Q: What does r²SCAN give for Mg4AuIn2 (I4/mmm)?
A: The elastic stiffness constant C11 is 89.4 GPa, the elastic stiffness constant C12 is 32.3 GPa, the elastic stiffness constant C13 is 40.8 GPa, the elastic stiffness constant C33 is 74.3 GPa, the elastic stiffness constant C44 is 23.3 GPa and the elastic stiffness constant C66 is 28.2 GPa.

Q: What does r²SCAN give for Ca2ScRhO6 (P21/c)?
A: The elastic stiffness constant C44 is 88.5 GPa, the elastic stiffness constant C55 is 68.5 GPa, the elastic stiffness constant C66 is 89.9 GPa, the elastic stiffness constant C15 is -2.8 GPa, the elastic stiffness constant C25 is -1.7 GPa and the elastic stiffness constant C35 is 2.0 GPa.

Q: What does r²SCAN give for Ni19Ge12 (C2)?
A: The elastic stiffness constant C11 is 277 GPa, the elastic stiffness constant C12 is 142 GPa, the elastic stiffness constant C13 is 113 GPa, the elastic stiffness constant C22 is 277 GPa, the elastic stiffness constant C23 is 118 GPa and the elastic stiffness constant C33 is 259 GPa.

Q: What does r²SCAN give for Ca2PtZn6 (P-3m1)?
A: The elastic stiffness constant C11 is 109 GPa, the elastic stiffness constant C12 is 45.8 GPa, the elastic stiffness constant C13 is 65.8 GPa, the elastic stiffness constant C33 is 104 GPa, the elastic stiffness constant C44 is 30.4 GPa and the elastic stiffness constant C14 is 25.5 GPa.

Task: estimate the r²SCAN+rVV10 result for TiSe3 (titanium triselenide) (P21/m).
Answer: elastic stiffness constant C11 97.6 GPa, elastic stiffness constant C12 18.8 GPa, elastic stiffness constant C13 8.5 GPa, elastic stiffness constant C22 144 GPa, elastic stiffness constant C23 15.4 GPa and elastic stiffness constant C33 52.5 GPa

Q: What does r²SCAN give for Ca6YS8 (Fm-3m)?
A: The elastic stiffness constant C11 is 110 GPa, the elastic stiffness constant C12 is 23.8 GPa and the elastic stiffness constant C44 is 20.8 GPa.

Q: What does r²SCAN give for Mg2InCr3S8 (R-3m)?
A: The elastic stiffness constant C11 is 134 GPa, the elastic stiffness constant C12 is 55.3 GPa, the elastic stiffness constant C13 is 53.0 GPa, the elastic stiffness constant C33 is 152 GPa, the elastic stiffness constant C44 is 28.5 GPa and the elastic stiffness constant C14 is 11.1 GPa.

Q: What does r²SCAN give for PdPtCuSn (I-4m2)?
A: The elastic stiffness constant C11 is 221 GPa, the elastic stiffness constant C12 is 145 GPa, the elastic stiffness constant C13 is 162 GPa, the elastic stiffness constant C33 is 215 GPa, the elastic stiffness constant C44 is 61.9 GPa and the elastic stiffness constant C66 is 59.7 GPa.

Task: estimate the r²SCAN result for LaIr2GeP (P4/nmm).
Answer: elastic stiffness constant C11 245 GPa, elastic stiffness constant C12 137 GPa, elastic stiffness constant C13 144 GPa, elastic stiffness constant C33 273 GPa, elastic stiffness constant C44 91.7 GPa and elastic stiffness constant C66 80.4 GPa

Q: What does r²SCAN give for delafossite LuAgO2?
A: The elastic stiffness constant C11 is 191 GPa, the elastic stiffness constant C12 is 62.6 GPa, the elastic stiffness constant C13 is 83.8 GPa, the elastic stiffness constant C33 is 296 GPa, the elastic stiffness constant C44 is 10.0 GPa and the elastic stiffness constant C14 is -1.1 GPa.

Task: estimate the r²SCAN+rVV10 result for Sn5TeSe5 (C2/m).
Answer: elastic stiffness constant C44 6.4 GPa, elastic stiffness constant C55 28.6 GPa, elastic stiffness constant C66 10.0 GPa, elastic stiffness constant C15 -9.4 GPa, elastic stiffness constant C25 -0.9 GPa and elastic stiffness constant C35 19.0 GPa

Task: estimate the r²SCAN result for ordered Ga0.3Al0.7 (C2/m).
Answer: elastic stiffness constant C11 112 GPa, elastic stiffness constant C12 67.0 GPa, elastic stiffness constant C13 68.7 GPa, elastic stiffness constant C22 99.5 GPa, elastic stiffness constant C23 73.4 GPa and elastic stiffness constant C33 106 GPa

Q: What does r²SCAN give for CaFeCoGe2 (I-4m2)?
A: The elastic stiffness constant C11 is 162 GPa, the elastic stiffness constant C12 is 30.1 GPa, the elastic stiffness constant C13 is 55.9 GPa, the elastic stiffness constant C33 is 149 GPa, the elastic stiffness constant C44 is 59.6 GPa and the elastic stiffness constant C66 is 59.9 GPa.

Task: estimate the r²SCAN result for YNi5Si3 (Pnma).
Answer: elastic stiffness constant C11 302 GPa, elastic stiffness constant C12 103 GPa, elastic stiffness constant C13 138 GPa, elastic stiffness constant C22 282 GPa, elastic stiffness constant C23 150 GPa and elastic stiffness constant C33 234 GPa

Q: What does r²SCAN give for švenekite (calcium dihydrogen arsenate)?
A: The elastic stiffness constant C44 is 28.0 GPa, the elastic stiffness constant C55 is 34.3 GPa, the elastic stiffness constant C66 is 26.9 GPa, the elastic stiffness constant C14 is 0.7 GPa, the elastic stiffness constant C15 is -2.3 GPa and the elastic stiffness constant C16 is 3.8 GPa.

Task: estimate the r²SCAN+rVV10 result for Na(H2SO4)3(HSO4) (P1).
Answer: elastic stiffness constant C45 3.8 GPa, elastic stiffness constant C46 -1.7 GPa and elastic stiffness constant C56 -2.5 GPa

Task: estimate the r²SCAN result for Ba12Au6In (Im-3).
Answer: elastic stiffness constant C11 32.5 GPa, elastic stiffness constant C12 7.9 GPa and elastic stiffness constant C44 5.5 GPa

Q: What does r²SCAN+U give for FeB4O7 (P21/m)?
A: The elastic stiffness constant C46 is 16.6 GPa.

Task: estimate the r²SCAN+rVV10 result for γ-NaAsSe2.
Answer: elastic stiffness constant C46 0.2 GPa

Task: estimate the r²SCAN result for ordered Ta0.2Nb0.8 (I4/m).
Answer: elastic stiffness constant C11 240 GPa, elastic stiffness constant C12 162 GPa, elastic stiffness constant C13 141 GPa, elastic stiffness constant C33 256 GPa, elastic stiffness constant C44 23.2 GPa and elastic stiffness constant C66 44.4 GPa

Q: What does r²SCAN give for Y3Au2Ga9 (Immm)?
A: The elastic stiffness constant C44 is 54.1 GPa, the elastic stiffness constant C55 is 59.8 GPa and the elastic stiffness constant C66 is 39.6 GPa.

Task: estimate the r²SCAN+rVV10 result for BaO (barium oxide) (P63/mmc).
Answer: elastic stiffness constant C11 76.1 GPa, elastic stiffness constant C12 69.5 GPa, elastic stiffness constant C13 39.5 GPa, elastic stiffness constant C33 119 GPa and elastic stiffness constant C44 26.3 GPa

Task: estimate the r²SCAN+rVV10 result for Sn3Se2S2 (C2/m).
Answer: elastic stiffness constant C44 10.7 GPa, elastic stiffness constant C55 12.0 GPa, elastic stiffness constant C66 32.7 GPa, elastic stiffness constant C15 4.3 GPa, elastic stiffness constant C25 5.3 GPa and elastic stiffness constant C35 7.2 GPa

Q: What does r²SCAN give for Ta2Co3Ni3 (Pmmm)?
A: The elastic stiffness constant C11 is 375 GPa, the elastic stiffness constant C12 is 187 GPa, the elastic stiffness constant C13 is 193 GPa, the elastic stiffness constant C22 is 373 GPa, the elastic stiffness constant C23 is 192 GPa and the elastic stiffness constant C33 is 365 GPa.

Q: What does r²SCAN give for Ba2NdAlO5 (P21)?
A: The elastic stiffness constant C44 is 25.3 GPa, the elastic stiffness constant C55 is 47.5 GPa, the elastic stiffness constant C66 is 51.2 GPa, the elastic stiffness constant C15 is -11.3 GPa, the elastic stiffness constant C25 is -14.1 GPa and the elastic stiffness constant C35 is -3.2 GPa.

Task: estimate the r²SCAN result for GeO2 (germanium dioxide) (C2/c).
Answer: elastic stiffness constant C44 28.1 GPa, elastic stiffness constant C55 32.5 GPa, elastic stiffness constant C66 16.1 GPa, elastic stiffness constant C15 33.4 GPa, elastic stiffness constant C25 16.1 GPa and elastic stiffness constant C35 8.3 GPa

Q: What does r²SCAN give for ScCu2Ga2 (Immm)?
A: The elastic stiffness constant C11 is 114 GPa, the elastic stiffness constant C12 is 79.1 GPa, the elastic stiffness constant C13 is 91.8 GPa, the elastic stiffness constant C22 is 208 GPa, the elastic stiffness constant C23 is 61.1 GPa and the elastic stiffness constant C33 is 205 GPa.

Task: estimate the r²SCAN result for Mg2ScHf3N6 (C2/m).
Answer: elastic stiffness constant C44 148 GPa, elastic stiffness constant C55 175 GPa, elastic stiffness constant C66 178 GPa, elastic stiffness constant C15 -3.0 GPa, elastic stiffness constant C25 10.8 GPa and elastic stiffness constant C35 25.5 GPa

Task: estimate the r²SCAN result for Ba2NiIrIn4 (Amm2).
Answer: elastic stiffness constant C44 25.5 GPa, elastic stiffness constant C55 26.9 GPa and elastic stiffness constant C66 47.1 GPa

Q: What does r²SCAN+U give for LaCuFeO4(O2) (P1)?
A: The elastic stiffness constant C11 is 108 GPa, the elastic stiffness constant C12 is 46.9 GPa, the elastic stiffness constant C13 is 53.9 GPa, the elastic stiffness constant C22 is 116 GPa, the elastic stiffness constant C23 is 55.5 GPa and the elastic stiffness constant C33 is 148 GPa.

Q: What does r²SCAN give for Ni5PdAl6 (Cmmm)?
A: The elastic stiffness constant C11 is 311 GPa, the elastic stiffness constant C12 is 64.6 GPa, the elastic stiffness constant C13 is 151 GPa, the elastic stiffness constant C22 is 311 GPa, the elastic stiffness constant C23 is 150 GPa and the elastic stiffness constant C33 is 224 GPa.

Q: What does r²SCAN give for Ba2IrCuAl4 (Amm2)?
A: The elastic stiffness constant C11 is 110 GPa, the elastic stiffness constant C12 is 37.1 GPa, the elastic stiffness constant C13 is 32.7 GPa, the elastic stiffness constant C22 is 129 GPa, the elastic stiffness constant C23 is 25.8 GPa and the elastic stiffness constant C33 is 79.5 GPa.